At the optB86b-vdW level, palladium dioxide (#164) shows a V/N of 11.5 Å³/atom.